Calculated properties

Si(100)(2×1) with two H atoms per dimer (one on each Si), etch step (*Si)2(*SiH)Si• + CHF3(g) → (*Si)2(*SiH)SiF + CHF2(g) (the dangling bond taking F from CHF3), 1.18 nm² supercell; r²SCAN+rVV10 (remark: its k-points omit Γ, so the gap may be too wide); slab valence band maximum (VBM) including surface states, relative to vacuum, before reaction: -5.10 eV; E_LUMO − E_vac of the slab before reaction: -3.97 eV; E_HOMO − E_vac of the slab (after the step, any gaseous product desorbed): -5.44 eV
a-SiO2 (4.1 OH/nm²), reaction O-H* + O-Mg(EtCp)* → (O)2Mg* + EtCpH (later ligand exchange; following O-H* + Mg(EtCp)2 → O-Mg(EtCp)* + EtCpH; the grafted Mg is bonded to one O and one OH of the surface), 1.45 nm² surface cell; r²SCAN+rVV10 (remark: one patch of a glass that a learned potential made); highest occupied orbital energy E_HOMO of the unreacted slab (vacuum level at zero): -5.59 eV; vacuum-referenced LUMO level of the slab prior to the reaction: -1.81 eV; Δμ_z per cell at the TS relative to the surface before reaction (z along the outward normal): 0.32 e Å; Hirshfeld (stockholder) charge of the reacting Mg atom in the transition structure: 0.57 e